one N atom replacing one O atom in a-InGaZnO4, charge 0, with N bonded to Ga at 1.85 Å, In at 2.10 Å, In at 2.14 Å, In at 2.52 Å | r²SCAN (remark: a learned potential made the glass) | q_Bader of that N: -1.24 e